DFT results

two-layer pseudowollastonite (CaSiO3) (C2/c), holes
functional: HSE06 + SOC
highest power factor over relaxation time (300 K): 11 ×10¹⁰ W/(m K² s)
highest power factor over relaxation time (600 K): 17 ×10¹⁰ W/(m K² s)
highest power factor over relaxation time (900 K): 18 ×10¹⁰ W/(m K² s)

SbAsS3 (Pnma), electron transport
functional: HSE06 + SOC
highest power factor over relaxation time (with a coefficient of at least 100 microvolt per K, 300 K): 13 ×10¹⁰ W/(m K² s)

In2SrN2 (P6_3/mmc), free holes
functional: r²SCAN + SOC
remark: The undoped crystal's own electrons and holes change the coefficient by 10 μV/K or more up to 10¹⁹ per cm³ at 900 K, and the second set's often at heavier doping and lower temperature too. Those values hang on the gap, and on giving electrons and holes the same relaxation time. r2SCAN usually makes a gap too narrow. HSE06 gives these bands a gap of 1.12 eV
highest power factor over relaxation time (900 K): 32 ×10¹⁰ W/(m K² s)

Bi4GeTe6S (P-3m1), free holes
functional: r²SCAN + SOC
remark: The undoped crystal's own electrons and holes change the coefficient by 10 μV/K or more up to 10¹⁹ per cm³ at 300 K, up to 10²⁰ at 600 K and up to 10²⁰ at 900 K, and the second set's often at heavier doping and lower temperature too. Those values, of which some even have their sign reversed, hang on the gap, and on giving electrons and holes the same relaxation time. r2SCAN can close a real gap. HSE06 gives these bands a gap of 0.06 eV
highest power factor over relaxation time (300 K): 8.7 ×10¹⁰ W/(m K² s)
highest power factor over relaxation time (600 K): 12 ×10¹⁰ W/(m K² s)
highest power factor over relaxation time (900 K): 14 ×10¹⁰ W/(m K² s)

Ga2SrTe4 (Cccm), free holes
functional: HSE06 + SOC
highest power factor over relaxation time (with a coefficient of at least 100 microvolt per K, 300 K): 5.2 ×10¹⁰ W/(m K² s)

K2NaN3H6 (P4_2/m), free holes
functional: r²SCAN + SOC
remark: The holes are so heavy that they may hop rather than move in bands, which the calculation assumes
highest power factor over relaxation time (300 K): 3.4 ×10¹⁰ W/(m K² s)

Ge3TeSe2 (P3m1), electron transport
functional: HSE06 + SOC
highest power factor over relaxation time (300 K): 16 ×10¹⁰ W/(m K² s)
highest power factor over relaxation time (600 K): 61 ×10¹⁰ W/(m K² s)
highest power factor over relaxation time (900 K): 120 ×10¹⁰ W/(m K² s)

4H-Ge (P6_3/mmc), free holes
functional: HSE06 + SOC
highest power factor over relaxation time (with a coefficient of at least 100 microvolt per K, 300 K): 3.4 ×10¹⁰ W/(m K² s)
highest power factor over relaxation time (with a coefficient of at least 100 microvolt per K, 600 K): 11 ×10¹⁰ W/(m K² s)
highest power factor over relaxation time (with a coefficient of at least 100 microvolt per K, 900 K): 25 ×10¹⁰ W/(m K² s)

Pt2TeSe3 (C2/m), electrons
functional: HSE06 + SOC
highest power factor over relaxation time (with a coefficient of at least 100 microvolt per K, 600 K): 41 ×10¹⁰ W/(m K² s)

trigonal LaF3, electron transport
functional: HSE06 + SOC
remark: The electrons are so heavy that they may hop rather than move in bands, which the calculation assumes
highest power factor over relaxation time (300 K): 3.9 ×10¹⁰ W/(m K² s)
highest power factor over relaxation time (600 K): 2.3 ×10¹⁰ W/(m K² s)
highest power factor over relaxation time (900 K): 1.5 ×10¹⁰ W/(m K² s)

C4H6ClCuN10 (P2/c), electron transport
functional: r²SCAN + SOC
remark: The undoped crystal's own electrons and holes change the coefficient by 10 μV/K or more up to 10¹⁸ per cm³ at 300 K, up to 10²⁰ at 600 K and up to 10²¹ at 900 K, and the second set's often at heavier doping and lower temperature too. Those values, of which some even have their sign reversed, hang on the gap, and on giving electrons and holes the same relaxation time. r2SCAN usually makes a gap too narrow; The electrons are so heavy that they may hop rather than move in bands, which the calculation assumes
highest power factor over relaxation time (300 K): 3.8 ×10¹⁰ W/(m K² s)
highest power factor over relaxation time (600 K): 3.3 ×10¹⁰ W/(m K² s)
highest power factor over relaxation time (900 K): 1.6 ×10¹⁰ W/(m K² s)

Bi2Sr4S (Cmce), electron transport
functional: HSE06 + SOC
highest power factor over relaxation time (with a coefficient of at least 100 microvolt per K, 900 K): 11 ×10¹⁰ W/(m K² s)